Calculated properties

According to PET-OMAD-S (machine-learned potential), ScInNb₂O₈ (P2) has a transverse speed of sound in a polycrystal of 3.337 km/s and an elastic Debye temperature of 489.6 K.